We ran harmonic transition-state theory on rev-vdW-DF2 on F atom transfer from adsorbed SiF3I to the Si-terminated Mo3Si(110) surface, leaving SiF2I* (remark: this method missed its lab check on barriers; DFT didn't follow the whole path) and found that its log10(kf/s⁻¹) at 200 °C is 3.2, its log10(kf/s⁻¹) at 300 °C is 4.7, its log10(kf/s⁻¹) at 400 °C is 5.8, its common logarithm of the rate constant of the back reaction in s⁻¹ per site, at 300 °C and unit coverages is -3.7 and its common logarithm of the reaction probability per molecule striking the surface from the gas at 300 °C is -7.5.

We ran harmonic transition-state theory on rev-vdW-DF2 on CH2CO(ads) → CH2C(ads) + O(ads) on the Rh(111) surface (remark: this method missed its lab check on barriers) and found that its log10(kf/s⁻¹) at 200 °C is -0.8, its log10(kf/s⁻¹) at 300 °C is 1.6, its log10(kf/s⁻¹) at 400 °C is 3.3, its common logarithm of the rate constant of the back reaction in s⁻¹ per site, at 300 °C and unit coverages is -0.8 and its common logarithm of the reaction probability per molecule striking the surface from the gas at 300 °C is -1.1.

We ran harmonic transition-state theory on RPBE//rev-vdW-DF2 on the reaction CN* → C* + N* on Ru(0001) precovered with 5.9 N per nm² (1.02 nm² cell) and found that its log10(kf/s⁻¹) at 200 °C is -12.0, its log10(kf/s⁻¹) at 300 °C is -7.7, its log10(kf/s⁻¹) at 400 °C is -4.7 and its common logarithm of the rate constant of the back reaction in s⁻¹ per site, at 300 °C and unit coverages is -1.7.

We ran harmonic transition-state theory on optB88-vdW//rev-vdW-DF2 on the adsorbate reaction SiCl* + H* ⟶ HCl* + Si* on the (321) surface of molybdenum (remark: the same calculation in rev-vdW-DF2 missed its lab check on barriers; the barrier may be far too high, as the path may not begin at the reactant's lowest pose; probably too high; only an estimate, as no saddle converged) and found that its log10 of the forward reaction rate per site in s⁻¹ at unit coverages and 200 °C is -3.3, its log10 of the forward reaction rate per site in s⁻¹ at unit coverages and 300 °C is -0.1, its log10 of the forward reaction rate per site in s⁻¹ at unit coverages and 400 °C is 2.1 and its common logarithm of the rate constant of the back reaction in s⁻¹ per site, at 300 °C and unit coverages is 12.0.

We ran harmonic transition-state theory on r²SCAN+rVV10//rev-vdW-DF2 on the reaction O2* → 2 O* on Ir(111) precovered with 5.8 O per nm² (1.03 nm² cell) (remark: the same calculation in rev-vdW-DF2 missed its lab check on clean surfaces' barriers) and found that its log10(kf/s⁻¹) at 200 °C is 10.8, its log10(kf/s⁻¹) at 300 °C is 11.2, its log10(kf/s⁻¹) at 400 °C is 11.5 and its common logarithm of the rate constant of the back reaction in s⁻¹ per site, at 300 °C and unit coverages is -6.4.

We ran harmonic transition-state theory on optB88-vdW//rev-vdW-DF2 on the reaction cyclo[CCCHCHCHCH]* → CHCHCHCHCC* on Mo/N-terminated β-Mo2N(001) (remark: the same calculation in rev-vdW-DF2 missed its lab check on barriers) and found that its log10(kf/s⁻¹) at 200 °C is -1.2, its log10(kf/s⁻¹) at 300 °C is 1.4, its log10(kf/s⁻¹) at 400 °C is 3.2 and its 300 °C reverse rate constant, log10(k/s⁻¹) is 4.5.

We ran harmonic transition-state theory on optB88-vdW//rev-vdW-DF2 on CH2NHCHC(ads) → CHNHCHC(ads) + H(ads) on the Ni(111) surface (remark: the same calculation in rev-vdW-DF2 missed its lab check on barriers) and found that its log10(kf/s⁻¹) at 200 °C is 8.7, its log10(kf/s⁻¹) at 300 °C is 9.4, its log10(kf/s⁻¹) at 400 °C is 10.0 and its common logarithm of the rate constant of the back reaction in s⁻¹ per site, at 300 °C and unit coverages is 7.4.

We ran harmonic transition-state theory on rev-vdW-DF2 on Cl atom transfer from adsorbed SiHCl to the Si-terminated NiSi2(111) surface, leaving SiH* (remark: this method missed its lab check on barriers) and found that its log10(kf/s⁻¹) at 200 °C is 9.8, its log10(kf/s⁻¹) at 300 °C is 10.3, its log10(kf/s⁻¹) at 400 °C is 10.6 and its common logarithm of the rate constant of the back reaction in s⁻¹ per site, at 300 °C and unit coverages is 7.7.